With r2SCAN meta-GGA, we obtain for the (1 1 0) Bi12SnO20 surface (I23) an adsorption energy of whole H2 in r2SCAN of -0.06 eV. Calculations on the (110) surface of Co2TaGa (Fm-3m) with r2SCAN meta-GGA yield an adsorption energy of whole H2 in r2SCAN of -0.45 eV. With r2SCAN meta-GGA, we obtain for the (1 0 0) Y3InO surface (Pm-3m) an adsorption energy of whole H2 in r2SCAN of -0.32 eV. Calculations on the (1 0 0) La4Zn2O surface (Fd-3m) with r2SCAN meta-GGA yield an adsorption energy of whole H2 in r2SCAN of -0.23 eV. With r2SCAN meta-GGA, we obtain for the (1 1 1) Mg2ZrSn surface (P4/mmm) an adsorption energy of whole H2 in r2SCAN of -0.66 eV. With r2SCAN meta-GGA, we obtain for the (0 1 0) niobium diantimonide surface (C2/m) an adsorption energy of whole H2 in r2SCAN of -0.47 eV. Calculations on the (121) surface of YCrO3 (Pnma) with r2SCAN meta-GGA yield an adsorption energy of whole H2 in r2SCAN of -0.23 eV. Calculations on the (0 0 1) Zr3B4 surface (Immm) with r2SCAN meta-GGA yield an adsorption energy of whole H2 in r2SCAN of -0.14 eV. Calculations on the (0 1 0) TbRhH3 surface (Cmcm) with r2SCAN meta-GGA yield an adsorption energy of whole H2 in r2SCAN of -0.16 eV. Calculations on the (10-10) surface of Ti4SiN3 (P63/mmc) with r2SCAN meta-GGA yield an adsorption energy of whole H2 in r2SCAN of -0.33 eV. Calculations on the (1 0 0) rock-salt lanthanum monosulfide surface (Fm-3m) with r2SCAN meta-GGA yield an adsorption energy of whole H2 in r2SCAN of -0.10 eV. With r2SCAN meta-GGA, we obtain for the (-111) surface of CaRuO4 (P-1) an adsorption energy of whole H2 in r2SCAN of -0.14 eV. Calculations on the (2 1 1) Hf2TaGe2 surface (P4/mbm) with r2SCAN meta-GGA yield an adsorption energy of whole H2 in r2SCAN of -0.67 eV. Calculations on the (0 1 0) Ag2CdGeTeSe3 surface (Cm) with r2SCAN meta-GGA yield an adsorption energy of whole H2 in r2SCAN of -0.07 eV. With r2SCAN meta-GGA, we obtain for the (1 0 2) PrCuAs2 surface (P4/nmm) an adsorption energy of whole H2 in r2SCAN of -0.15 eV. Calculations on the (131) surface of CaMg4Zn2 (Cmmm) with r2SCAN meta-GGA yield an adsorption energy of whole H2 in r2SCAN of -0.08 eV. With r2SCAN meta-GGA, we obtain for the (1 1 0) YbNiH3 surface (Pm-3m) an adsorption energy of whole H2 in r2SCAN of -0.10 eV. With r2SCAN meta-GGA, we obtain for the (1 1 0) CaV3O6 surface (Immm) an adsorption energy of whole H2 in r2SCAN of -0.13 eV. Calculations on the (1 0 -1) K2Gd2Sb2Se9 surface (C2/m) with r2SCAN meta-GGA yield an adsorption energy of whole H2 in r2SCAN of -0.07 eV. With r2SCAN meta-GGA, we obtain for the (100) surface of BaBi2Nb2O9 (Cmc21) an adsorption energy of whole H2 in r2SCAN of -0.13 eV. With r2SCAN meta-GGA, we obtain for the (100) surface of Y5Ge4 (Cmce) an adsorption energy of whole H2 in r2SCAN of -0.33 eV. Calculations on the (0 1 0) Bi2MgO5 surface (Pbca) with r2SCAN meta-GGA yield an adsorption energy of whole H2 in r2SCAN of -0.06 eV. With r2SCAN meta-GGA, we obtain for the (1 0 -1) yttrium pentaphosphide surface (P21/m) an adsorption energy of whole H2 in r2SCAN of -0.22 eV. Calculations on the (1 1 0) TiSn2O6 surface (P-421m) with r2SCAN meta-GGA yield an adsorption energy of whole H2 in r2SCAN of -0.20 eV.